CdAgLiSiS<sub>4</sub> in I-4 | r²SCAN+rVV10 | bulk modulus B<sub>0</sub> 55 GPa
ZnIn2Te4 in I-4 | DFT (PBEsol) | bulk modulus B<sub>0</sub> 29 GPa
ThY<sub>3</sub>N<sub>4</sub> in Pm-3m | r2SCAN meta-GGA | bulk modulus B<sub>0</sub> 175 GPa
YCuThTe4 in P2/m | r²SCAN+D4 | bulk modulus B<sub>0</sub> 27 GPa